When N migration along the Σ9 (221)[1-10] symmetrical tilt grain boundary in fcc Rh is calculated with r2SCAN meta-GGA (remark: this method missed its lab check), the segregation energy referenced to the solute's lowest-energy site in bulk Rh (negative values favor segregation) is -1.09 eV.